| crystal | symmetry | functional | result |
|---|---|---|---|
| Nb5Ru4B | #63 | r2SCAN | density 9.79 g cm⁻³; decomposition energy ΔEd (compound minus competing phases) 82 meV/atom; cohesive energy of the solid 6.69 eV atom⁻¹; DOS at the Fermi level 0.90 per eV per atom |
| AgNi2N4F5 | #139 | r2SCAN+rVV10 | E_exf 6.7 meV/Å^2 |
| BiMnF6 | P-1 | r2SCAN+U+rVV10 | ΔEf -2.65 eV atom⁻¹ |
| Y2NiSiO6 | #62 | r2SCAN+U | atomic volume 12.6 Å3/atom |